Simulation summary

## Pb₆Te₇Zn (R3̄m)
MACE-MPA-0 (machine-learned potential) results
elastic stiffness coefficient c11: 25.68 GPa
elastic stiffness coefficient c12: 60.44 GPa
elastic stiffness coefficient c13: 30.93 GPa
elastic stiffness coefficient c33: 59.39 GPa
elastic stiffness coefficient c44: 4.69 GPa

## Cr₃N₄Ti (Pm3̄m)
DFT-PBEsol results
remark: not the ground state; doubtful
elastic stiffness coefficient c11: 557.2 GPa
νH: 0.255
longitudinal sound velocity vl (polycrystalline): 8.828 km/s

## GaSn₂ (Fm3̄m), constrained to the AgSn₂ lattice
DFT (LDA) results
elastic stiffness coefficient c11: 78.59 GPa
elastic stiffness coefficient c12: 65.07 GPa
elastic stiffness coefficient c44: -9.42 GPa

## In₃Pb₂Se₂ (R3̄m)
MACE-MPA-0 (machine-learned potential) results
remark: doubtful: it relaxed to a cell whose proportions differ from the given one's by over 8%
elastic stiffness coefficient c11: 28.24 GPa
elastic stiffness coefficient c12: 30.01 GPa
elastic stiffness coefficient c13: 37.28 GPa
elastic stiffness coefficient c33: 60.46 GPa
elastic stiffness coefficient c44: 8.67 GPa

## MgPbSe₂ (P3m1)
DFT (LDA) results
remark: doubtful: the cell is unstable against strain in DFT
elastic stiffness coefficient c11: 47.85 GPa
elastic stiffness coefficient c12: 29.59 GPa
elastic stiffness coefficient c13: 31.78 GPa
elastic stiffness coefficient c33: 67.61 GPa
elastic stiffness coefficient c44: -30.79 GPa

## GaP₃Ti₂ (P6̄m2)
PET-OMat-S (machine-learned potential) results
remark: doubtful: the cell is unstable against strain in DFT
elastic stiffness coefficient c11: 150.3 GPa
elastic stiffness coefficient c12: 54.99 GPa
elastic stiffness coefficient c13: 77.61 GPa
elastic stiffness coefficient c33: 116.1 GPa
elastic stiffness coefficient c44: -108.8 GPa

## AlGaN₃Y (P3m1)
DFT-PBE results
remark: doubtful: the cell is unstable against strain in DFT
elastic stiffness coefficient c11: 338.8 GPa
elastic stiffness coefficient c12: 136.0 GPa
elastic stiffness coefficient c13: 82.75 GPa
elastic stiffness coefficient c33: 415.8 GPa
elastic stiffness coefficient c44: 21.15 GPa

## Pt2MnGa (Fm-3m)
DFT-PBEsol results
remark: doubtful: the cell is unstable against strain in DFT
elastic stiffness coefficient c11: 152.9 GPa
elastic stiffness coefficient c12: 223.9 GPa
elastic stiffness coefficient c44: 81.40 GPa

## ILiO₄ (I4₁/a)
DFT-PBEsol results
remark: doubtful: the cell is unstable against strain in DFT
elastic stiffness coefficient c11: 35.78 GPa
elastic stiffness coefficient c12: 73.08 GPa
elastic stiffness coefficient c13: 26.83 GPa
elastic stiffness coefficient c33: 40.14 GPa
elastic stiffness coefficient c44: 10.35 GPa

## HfNbZr2O8 (I-42m)
MACE-MPA-0 (machine-learned potential) results
elastic stiffness coefficient c11: 385.1 GPa
elastic stiffness coefficient c12: 134.3 GPa
elastic stiffness coefficient c13: 104.0 GPa
elastic stiffness coefficient c33: 345.4 GPa
elastic stiffness coefficient c44: 22.00 GPa

## NbO₄Zr (P4̄m2)
MACE-MPA-0 (machine-learned potential) results
elastic stiffness coefficient c11: 314.8 GPa
elastic stiffness coefficient c12: 225.0 GPa
elastic stiffness coefficient c13: 83.54 GPa
elastic stiffness coefficient c33: 280.4 GPa
elastic stiffness coefficient c44: -36.18 GPa

## O₂SnZn (P4mm)
MACE-MPA-0+D3(BJ) (machine-learned potential) results
remark: doubtful: the cell is unstable against strain in DFT
elastic stiffness coefficient c11: 101.2 GPa
elastic stiffness coefficient c12: 63.91 GPa
elastic stiffness coefficient c13: 6.49 GPa
elastic stiffness coefficient c33: 17.64 GPa
elastic stiffness coefficient c44: -1.98 GPa

## AlCu₆Ir (R3̄m)
SevenNet-l3i5 (machine-learned potential) results
elastic stiffness coefficient c11: 235.7 GPa
elastic stiffness coefficient c12: 130.8 GPa
elastic stiffness coefficient c13: 85.12 GPa
elastic stiffness coefficient c33: 240.8 GPa
elastic stiffness coefficient c44: 19.92 GPa

## SeSnTeZn (P3m1)
WC results
elastic stiffness coefficient c11: 46.67 GPa
elastic stiffness coefficient c12: 26.29 GPa
elastic stiffness coefficient c13: 28.86 GPa
elastic stiffness coefficient c33: 54.59 GPa
elastic stiffness coefficient c44: -27.95 GPa

## Ru (Im-3m)
MACE-MPA-0 (machine-learned potential) results
remark: doubtful: the cell is unstable against strain in DFT
elastic stiffness coefficient c11: 16.37 GPa
elastic stiffness coefficient c12: 347.1 GPa
elastic stiffness coefficient c44: 150.7 GPa

## LiPbSi (P6₃/mmc)
MACE-MPA-0 (machine-learned potential) results
elastic stiffness coefficient c11: 40.95 GPa
elastic stiffness coefficient c12: 69.29 GPa
elastic stiffness coefficient c13: 10.10 GPa
elastic stiffness coefficient c33: 71.04 GPa
elastic stiffness coefficient c44: 4.85 GPa

## CrIn₆O₁₂ (R3̄)
PET-OMAD-S (machine-learned potential) results
elastic stiffness coefficient c11: 2.76 GPa
elastic stiffness coefficient c12: 330.7 GPa
elastic stiffness coefficient c13: 115.9 GPa
elastic stiffness coefficient c33: 263.4 GPa
elastic stiffness coefficient c44: -19.15 GPa

## Ag (Im-3m)
CHGNet 0.3.0 (machine-learned potential) results
elastic stiffness coefficient c11: 63.67 GPa
elastic stiffness coefficient c12: 88.06 GPa
elastic stiffness coefficient c44: 29.58 GPa

## C₂SiZr (R3m)
DFT (LDA) results
remark: doubtful: the cell is unstable against strain in DFT
elastic stiffness coefficient c11: 300.0 GPa
elastic stiffness coefficient c12: 97.43 GPa
elastic stiffness coefficient c13: 102.3 GPa
elastic stiffness coefficient c33: 384.4 GPa
elastic stiffness coefficient c44: -17.87 GPa

## Ti (Im-3m)
DFT (LDA) results
remark: doubtful: the cell is unstable against strain in DFT
elastic stiffness coefficient c11: 114.5 GPa
elastic stiffness coefficient c12: 130.2 GPa
elastic stiffness coefficient c44: 38.43 GPa

## GeHfO₄ (P4̄m2)
DFT-PBE results
remark: doubtful: the cell is unstable against strain in DFT
elastic stiffness coefficient c11: 238.9 GPa
elastic stiffness coefficient c12: 259.6 GPa
elastic stiffness coefficient c13: 72.80 GPa
elastic stiffness coefficient c33: 178.9 GPa
elastic stiffness coefficient c44: -662.8 GPa

## AuLi (Pm3̄m), constrained to the LiHg lattice
PET-MAD-S 1.6 (machine-learned potential) results
elastic stiffness coefficient c11: 29.10 GPa
elastic stiffness coefficient c12: 29.89 GPa
elastic stiffness coefficient c44: 23.20 GPa

## GePbRh₆ (P6̄m2)
SevenNet-0 (machine-learned potential) results
elastic stiffness coefficient c11: 148.6 GPa
elastic stiffness coefficient c12: 242.7 GPa
elastic stiffness coefficient c13: 150.5 GPa
elastic stiffness coefficient c33: 253.6 GPa
elastic stiffness coefficient c44: -7.47 GPa

## Cl₂INa (R3̄m)
DFT (LDA) results
remark: doubtful: the cell is unstable against strain in DFT
elastic stiffness coefficient c11: 17.90 GPa
elastic stiffness coefficient c12: 30.89 GPa
elastic stiffness coefficient c13: 7.55 GPa
elastic stiffness coefficient c33: 30.54 GPa
elastic stiffness coefficient c44: 10.37 GPa